Si₂=N• dangling bond with added H near the polar-face Si3N4/GaN interface, 5.4 Å into the amorphous Si3N4 from interface 1, the Ga face, (0001), of GaN against Si3N4
functional: r2SCAN
remark: one site in one model; a lower structure may be missing; a form with H as a separate proton is probably lower; not checked against measurements
binding energy (positive if bound) relative to interstitial H 1.8 Å into the amorphous Si3N4 (Fermi level at the VBM of GaN): -1.33 eV